* capacitor at V = 0 (film: wurtzite Al0.67Sc0.33N (0001), both electrodes: TiN (111) with Ti termination), 8 cation planes thick, ordered alloy with zigzag chains of the rarer cation, rock-salt TiN strained to fit the film, abrupt single-domain model, with Hf in place of all the outermost cations at its top interface, polarized away from the top interface, planes counted from the interface that the polarization points away from: r2SCAN+rVV10 (remark: not checked against measurements; the electrode is strained by up to 5.6%) density of states at the Fermi level in cation plane 7 0.0061 per eV per cation, density of states at the Fermi level in cation plane 8 0.022 per eV per cation